Calculated properties

thermal ALD cycle Mo(C₆H₆)₂ / purge / H₂O / purge for Mo on Mo(321), doses: 10 Pa for 2 s then 100 Pa for 10 s, with 5 s purges
functional: a mean-field microkinetic model on RPBE//rev-vdW-DF2 (worse than guessing on published processes)
remark: this model missed its lab check; every site acts as a step edge in the model; the precursor already loosens a ligand as it lands; the model has no sink for the precursor's carbon, so any that stays limits growth; saturation is unsure, as dense layers rebuild the surface; no growth of Mo, with solid C favoured; that may be false, as this functional puts deposition too far uphill
net Mo growth per cycle (200 °C): 0.00 atoms/nm²